r²SCAN run on amorphous In-Zn oxide (In:Zn = 1:2), In atom (bonded to 4 O; to 5 O without the defect; 2.41 Å from the defect) at an O vacancy holding two H (charge 0; as two H on metals; the missing O was bonded to 2 In and 1 Zn; nearest metals Zn at 1.8 Å, In at 1.9 Å, In at 2.4 Å, In at 3.1 Å and Zn at 3.6 Å) (remark: such values missed their lab check, which had only other elements; a learned potential made the glass) finished: nuclear quadrupole interaction constant C_Q(¹¹⁵In) = 188 MHz, quadrupole asymmetry parameter η = 0.38
HSE06 on r²SCAN geometries run on amorphous multicomponent oxide with In, Ga and Zn cations in a mole ratio of 3:1:2, In atom (bonded to 6 O; 3.84 Å from the defect) at an O vacancy with one H 2.8 Å away (charge -1; as H on metal; the missing O was bonded to 2 In, 1 Ga and 1 Zn; the metals nearest to the vacant site are In at 1.5 Å, In at 2.1 Å, Zn at 2.2 Å, Ga at 2.2 Å and Ga at 3.4 Å) (remark: such values missed their lab check, which had only other elements; a learned potential made the glass; metals trap two of the electrons, and in HSE06 such forms are almost never as stable as charge +1) finished: nuclear quadrupole interaction constant C_Q(¹¹⁵In) = 210 MHz
HSE06 on r²SCAN geometries run on amorphous multicomponent oxide with In, Ga and Zn cations in a mole ratio of 3:2:1, In atom (bonded to 6 O; 3.97 Å from the defect) at an O vacancy (charge 0; the missing O was bonded to 2 In, 1 Ga and 1 Zn; nearest metals Zn at 1.5 Å, Ga at 1.7 Å, In at 2.2 Å, In at 2.7 Å and In at 3.2 Å) (remark: such values missed their lab check, which had only other elements; a learned potential made the glass) finished: nuclear quadrupole interaction constant C_Q(¹¹⁵In) = -171 MHz
r²SCAN run on a-InGaO (In:Ga = 1:2), In atom (bonded to 5 O; to 6 O without the defect; 3.32 Å from the defect) at an O vacancy (charge 0; the missing O was bonded to 1 In and 2 Ga; nearest metals In at 1.7 Å, Ga at 1.8 Å, Ga at 2.8 Å, Ga at 3.1 Å and In at 3.3 Å) (remark: such values missed their lab check, which had only other elements; a learned potential made the glass; includes a lasting rearrangement of the glass) finished: nuclear quadrupole interaction constant C_Q(¹¹⁵In) = 163 MHz, quadrupole asymmetry parameter η = 0.38
LAK on r²SCAN geometries run on a-InZnO (In:Zn = 2:1), In atom (bonded to 6 O; 3.68 Å from the defect) at interstitial H (charge -1; as H on metal; nearest metals Zn at 1.8 Å, In at 1.9 Å, Zn at 2.3 Å, Zn at 2.9 Å and In at 3.5 Å) (remark: such values missed their lab check, which had only other elements; a learned potential made the glass; usually not the lowest form at this charge) finished: nuclear quadrupole interaction constant C_Q(¹¹⁵In) = -70 MHz
LAK on r²SCAN geometries run on low-density amorphous structure of InGaZnO4 at 5.24 grams per cubic centimetre, In atom (bonded to 4 O and 1 H; to 5 O without the defect; 1.84 Å from the defect) at an O vacancy holding two H (charge 0; as two H on metals; the missing O was bonded to 1 In, 1 Ga and 1 Zn; nearest metals Ga at 1.7 Å, Zn at 2.0 Å, In at 2.6 Å, Zn at 3.0 Å and In at 3.6 Å) (remark: such values missed their lab check, which had only other elements; a learned potential made the glass; includes a lasting rearrangement of the glass) finished: nuclear quadrupole interaction constant C_Q(¹¹⁵In) = -172 MHz
r²SCAN run on amorphous multicomponent oxide with In, Ga and Zn cations in a mole ratio of 2:3:1, In atom (bonded to 6 O; to 5 O without the defect; 2.99 Å from the defect) at interstitial H (charge +1; as a hydroxyl; nearest metals Zn at 2.3 Å, Zn at 2.4 Å, Ga at 2.4 Å, Ga at 2.5 Å and In at 3.0 Å) (remark: such values missed their lab check, which had only other elements; a learned potential made the glass; the sign means little, as η is near 1) finished: nuclear quadrupole interaction constant C_Q(¹¹⁵In) = 131 MHz, quadrupole asymmetry parameter η = 0.91
r²SCAN run on amorphous multicomponent oxide with In, Ga and Zn cations in a mole ratio of 5:1:3, In atom (with a share of the trapped electrons; neighbours O at 2.15, 2.18, 2.18 and 2.22 Å; nearest metal In at 2.90 Å; 1.77 Å from the defect) at an O vacancy holding one H (charge -1; as H on metal; the missing O was bonded to 4 In; nearest metals In at 1.7 Å, In at 1.8 Å, In at 2.2 Å, In at 2.4 Å and Zn at 3.2 Å) (remark: such values missed their lab check, which had only other elements; a learned potential made the glass; it may ionize in a larger cell; metals trap two of the electrons, and in HSE06 such forms are almost never as stable as charge +1) finished: nuclear quadrupole interaction constant C_Q(¹¹⁵In) = 117 MHz, quadrupole asymmetry parameter η = 0.13
r²SCAN run on amorphous multicomponent oxide with In, Ga and Zn cations in a mole ratio of 1:3:6, In atom (neighbours O at 2.05, 2.05, 2.10 and 2.17 Å; nearest metal Ga at 3.22 Å; 2.55 Å from the defect) at an O vacancy (charge +2; the missing O was bonded to 3 In and 1 Zn; nearest metals Zn at 2.4 Å, In at 2.4 Å, In at 2.5 Å, In at 2.7 Å and In at 2.9 Å) (remark: such values missed their lab check, which had only other elements; a learned potential made the glass; includes a lasting rearrangement of the glass) finished: nuclear quadrupole interaction constant C_Q(¹¹⁵In) = -235 MHz, quadrupole asymmetry parameter η = 0.79
r²SCAN run on a-InZnO (In:Zn = 5:1), In atom (bonded to 5 O at 2.09 to 2.21 Å), non-defective cell, melt-quench realization 6 (remark: such values missed their lab check, which had only other elements; a learned potential made the glass; the sign means little, as η is near 1) finished: nuclear quadrupole interaction constant C_Q(¹¹⁵In) = 156 MHz, quadrupole asymmetry parameter η = 0.99
r²SCAN run on amorphous In-Ga oxide (In:Ga = 3:1), In atom (bonded to 5 O and 1 H; to 6 O without the defect; 2.16 Å from the defect) at an O vacancy holding two H (charge +2; as one H on metal and a hydroxyl; the missing O was bonded to 4 In; nearest metals In at 2.2 Å, In at 2.2 Å, In at 2.2 Å, In at 2.7 Å and In at 3.8 Å) (remark: such values missed their lab check, which had only other elements; a learned potential made the glass) finished: nuclear quadrupole interaction constant C_Q(¹¹⁵In) = -178 MHz, quadrupole asymmetry parameter η = 0.20
HSE06 on r²SCAN geometries run on amorphous multicomponent oxide with In, Ga and Zn cations in a mole ratio of 1:4:1, In atom (bonded to 6 O at 2.11 to 2.28 Å), non-defective cell, melt-quench realization 8 (remark: such values missed their lab check, which had only other elements; a learned potential made the glass; the sign means little, as η is near 1) finished: nuclear quadrupole interaction constant C_Q(¹¹⁵In) = 161 MHz
r²SCAN run on amorphous multicomponent oxide with In, Ga and Zn cations in a mole ratio of 1:1:2, In atom (bonded to 5 O; 2.96 Å from the defect) at an O vacancy with one H 3.1 Å away (charge -1; as H on metal; the missing O was bonded to 2 Ga and 1 Zn; the metals nearest to the vacant site are In at 1.8 Å, Zn at 2.1 Å, Ga at 2.7 Å, In at 3.0 Å and Ga at 3.1 Å) (remark: such values missed their lab check, which had only other elements; a learned potential made the glass; it may ionize in a larger cell; metals trap two of the electrons, and in HSE06 such forms are almost never as stable as charge +1; the sign means little, as η is near 1) finished: nuclear quadrupole interaction constant C_Q(¹¹⁵In) = -234 MHz, quadrupole asymmetry parameter η = 0.91
LAK on r²SCAN geometries run on amorphous multicomponent oxide with In, Ga and Zn cations in a mole ratio of 4:2:3, In atom (bonded to 5 O; to 6 O without the defect; 2.16 Å from the defect) at an O vacancy with one H 3.5 Å away (charge -1; as H on metal; the missing O was bonded to 3 In and 1 Zn; the metals nearest to the vacant site are In at 1.9 Å, In at 2.2 Å, In at 2.2 Å, In at 2.4 Å and Zn at 2.9 Å) (remark: such values missed their lab check, which had only other elements; a learned potential made the glass; it may ionize in a larger cell; metals trap two of the electrons, and in HSE06 such forms are almost never as stable as charge +1) finished: nuclear quadrupole interaction constant C_Q(¹¹⁵In) = -341 MHz
r²SCAN run on amorphous multicomponent oxide with In, Ga and Zn cations in a mole ratio of 5:1:6, In atom (bonded to 5 O; 3.07 Å from the defect) at interstitial H (charge +1; as a hydroxyl; nearest metals In at 2.6 Å, In at 2.6 Å, Zn at 2.7 Å, Zn at 2.7 Å and In at 3.0 Å) (remark: such values missed their lab check, which had only other elements; a learned potential made the glass) finished: nuclear quadrupole interaction constant C_Q(¹¹⁵In) = 263 MHz, quadrupole asymmetry parameter η = 0.79
HSE06 on r²SCAN geometries run on a-InGaO (In:Ga = 2:1), In atom (bonded to 7 O; to 6 O without the defect; 3.64 Å from the defect) at interstitial H (charge -1; as a hydroxyl; nearest metals In at 2.5 Å, In at 2.7 Å, In at 2.7 Å, In at 2.7 Å and In at 2.8 Å) (remark: such values missed their lab check, which had only other elements; a learned potential made the glass; metals trap two of the electrons, and in HSE06 such forms are almost never as stable as charge +1; includes a lasting rearrangement of the glass; the sign means little, as η is near 1) finished: nuclear quadrupole interaction constant C_Q(¹¹⁵In) = -168 MHz
LAK on r²SCAN geometries run on a-InGaO (In:Ga = 1:5), In atom (bonded to 4 O; 2.86 Å from the defect) at an O vacancy (charge +2; the missing O was bonded to 1 In and 2 Ga; nearest metals Ga at 2.2 Å, Ga at 2.4 Å, Ga at 2.8 Å, Ga at 2.8 Å and In at 2.9 Å) (remark: such values missed their lab check, which had only other elements; a learned potential made the glass) finished: nuclear quadrupole interaction constant C_Q(¹¹⁵In) = -364 MHz
r²SCAN run on a-InZnO (In:Zn = 1:1), In atom (neighbours O at 2.09, 2.14, 2.17, 2.23 and 2.46 Å; H at 1.83 Å; nearest metal Zn at 2.80 Å; 1.83 Å from the defect) at an O vacancy holding two H (charge 0; as two H on metals; the missing O was bonded to 3 In and 1 Zn; nearest metals Zn at 1.9 Å, In at 2.1 Å, In at 2.2 Å, In at 2.8 Å and In at 3.0 Å) (remark: such values missed their lab check, which had only other elements; a learned potential made the glass; the sign means little, as η is near 1) finished: nuclear quadrupole interaction constant C_Q(¹¹⁵In) = 218 MHz, quadrupole asymmetry parameter η = 0.97
LAK on r²SCAN geometries run on amorphous multicomponent oxide with In, Ga and Zn cations in a mole ratio of 2:1:3, In atom (bonded to 5 O; to 6 O without the defect; 2.36 Å from the defect) at an O vacancy (charge +2; the missing O was bonded to 1 In, 1 Ga and 2 Zn; nearest metals Zn at 2.1 Å, Zn at 2.3 Å, In at 2.4 Å, Ga at 2.4 Å and Zn at 3.3 Å) (remark: such values missed their lab check, which had only other elements; a learned potential made the glass) finished: nuclear quadrupole interaction constant C_Q(¹¹⁵In) = 223 MHz
HSE06 on r²SCAN geometries run on amorphous multicomponent oxide with In, Ga and Zn cations in a mole ratio of 4:1:1, In atom (bonded to 6 O at 2.12 to 2.60 Å), non-defective cell, melt-quench realization 5 (remark: such values missed their lab check, which had only other elements; a learned potential made the glass) finished: nuclear quadrupole interaction constant C_Q(¹¹⁵In) = -203 MHz
HSE06 on r²SCAN geometries run on a-InGaO (In:Ga = 1:1), In atom (bonded to 6 O; 2.49 Å from the defect) at interstitial H (charge -1; as a hydroxyl; nearest metals In at 2.5 Å, In at 2.5 Å, In at 2.6 Å, In at 2.8 Å and Ga at 3.0 Å) (remark: such values missed their lab check, which had only other elements; a learned potential made the glass; metals trap two of the electrons, and in HSE06 such forms are almost never as stable as charge +1; includes a lasting rearrangement of the glass) finished: nuclear quadrupole interaction constant C_Q(¹¹⁵In) = -239 MHz
HSE06 on r²SCAN geometries run on amorphous multicomponent oxide with In, Ga and Zn cations in a mole ratio of 10:1:1, In atom (bonded to 6 O; 2.64 Å from the defect) at interstitial H (charge +1; as a hydroxyl; nearest metals In at 2.4 Å, In at 2.6 Å, In at 2.7 Å, In at 2.8 Å and In at 3.1 Å) (remark: such values missed their lab check, which had only other elements; a learned potential made the glass) finished: nuclear quadrupole interaction constant C_Q(¹¹⁵In) = 192 MHz
HSE06 on r²SCAN geometries run on amorphous multicomponent oxide with In, Ga and Zn cations in a mole ratio of 1:2:1, In atom (bonded to 6 O; 3.63 Å from the defect) at an O vacancy with one H 2.4 Å away (charge -1; as H on metal; the missing O was bonded to 3 Ga; the metals nearest to the vacant site are Ga at 1.4 Å, Zn at 2.0 Å, Ga at 2.3 Å, Zn at 3.0 Å and Ga at 3.2 Å) (remark: such values missed their lab check, which had only other elements; a learned potential made the glass; metals trap two of the electrons, and in HSE06 such forms are almost never as stable as charge +1; the sign means little, as η is near 1) finished: nuclear quadrupole interaction constant C_Q(¹¹⁵In) = 205 MHz
r²SCAN run on In2O3 (amorphous), In atom (bonded to 5 O; to 6 O without the defect; 2.36 Å from the defect) at an O vacancy holding two H (charge +2; as one H on metal and a hydroxyl; the missing O was bonded to 4 In; nearest metals In at 2.1 Å, In at 2.1 Å, In at 2.4 Å, In at 2.6 Å and In at 3.5 Å) (remark: such values missed their lab check, which had only other elements; a learned potential made the glass) finished: nuclear quadrupole interaction constant C_Q(¹¹⁵In) = 128 MHz, quadrupole asymmetry parameter η = 0.62